First-principles data

When a sheet of WMoS4 (+1.5% biaxial strain in its plane) is calculated with PET-OMAD-S (machine-learned potential), the lowest optical phonon frequency at Γ (imaginary shown as negative) is 139.1 cm^-1.

We ran DFT-PBEsol on HZO (HfZrO4) in Pmmn (-1% (001) biaxial strain) and found that its lowest optical phonon frequency at Γ (imaginary shown as negative) is 48.79 cm^-1, its mean clamped-ion dielectric constant is 5.357 and its directionally averaged long-wavelength refractive index is 2.314.

We ran MACE-MPA-0 (machine-learned potential) on titanium orthosilicate (TiSiO4) in P6_3mc and found that its lowest optical phonon frequency at Γ (imaginary shown as negative) is -65.37 cm^-1.

When MoTaS4 in P-6m2 is calculated with DFT (LDA), the lowest optical phonon frequency at Γ (imaginary shown as negative) is 34.21 cm^-1.

We ran MACE-MPA-0 (machine-learned potential) on strontium germanate (SrGeO3) in R32 (under 15 GPa pressure) and found that its lowest optical phonon frequency at Γ (imaginary shown as negative) is -66.65 cm^-1.

We ran DFT-PBEsol on SnPbSe2 in R-3m (-3.6% biaxial strain in the (10-10) plane, other dimensions held) and found that its lowest optical phonon frequency at Γ (imaginary shown as negative) is 64.44 cm^-1.

We ran SevenNet-0 (machine-learned potential) on InBaH3 in Pm-3m and found that its lowest optical phonon frequency at Γ (imaginary shown as negative) is -350.0 cm^-1.

When Hf3MoN2 in Amm2 is calculated with PET-OMat-S (machine-learned potential), the lowest optical phonon frequency at Γ (imaginary shown as negative) is -40.03 cm^-1.

We ran SevenNet-0 (machine-learned potential) on CaMg2Bi2 in P-3m1 (uniaxial strain ε = -3% along [11-20]) and found that its lowest optical phonon frequency at Γ (imaginary shown as negative) is 50.90 cm^-1.

When zirconium titanate (ZrTiO4) in Cmmm (+4.5% shear deformation between [100] and [010]) is calculated with rigid-ion Morse (force field), the lowest optical phonon frequency at Γ (imaginary shown as negative) is 182.1 cm^-1.

When AlBAsSb in R3m is calculated with DFT-PBE, the lowest optical phonon frequency at Γ (imaginary shown as negative) is 78.38 cm^-1.

When SrPbTi2O6 in Imm2 is calculated with DFT-PBEsol, the lowest optical phonon frequency at Γ (imaginary shown as negative) is -45.72 cm^-1, the mean clamped-ion dielectric constant is 6.924 and the directionally averaged long-wavelength refractive index is 2.631. As measured, Pb0.5Sr0.5TiO3 (alloy) has a refractive index of 2.27 (film, at 532 nm).

When sodium tetrathiotantalate (Na3TaS4) in P-43m is calculated with DFT-PBEsol (remark: doubtful), the lowest optical phonon frequency at Γ (imaginary shown as negative) is -30.28 cm^-1.

When ScGa2AlO6 in Cm is calculated with DFT (LDA), the lowest optical phonon frequency at Γ (imaginary shown as negative) is 107.3 cm^-1.

When CsCl-type cesium hydride (+1.5% shear deformation between [110] and [001]) is calculated with DFT-PBE, the lowest optical phonon frequency at Γ (imaginary shown as negative) is 268.5 cm^-1 and the mean clamped-ion dielectric constant is 3.567.

When YSi2TaO8 in I-4m2 is calculated with DFT-PBEsol, the lowest optical phonon frequency at Γ (imaginary shown as negative) is 113.7 cm^-1, the mean clamped-ion dielectric constant is 4.191, the directionally averaged long-wavelength refractive index is 2.047 and the optical birefringence (extraordinary minus ordinary) is 0.082.